Computed values

Bi2S2ICl [#31] / PBEsol+D3(BJ) (remark: doubtful: it includes the strain energy of another functional's geometry) / ΔE_mix vs. Pnma BiSCl and Pnma BiSI: 7.012 meV/atom